r2SCAN+rVV10 predicts that non-polar orthorhombic (Pbcn) HfO2 with N on 1.56% of the anion sites and F on 1.56% of the anion sites (Hf₃₂O₆₂NF cell at its equilibrium lattice parameters) has an effective coordination of F atoms of 3.0 and an average length of bonds to F of 2.248 angstrom.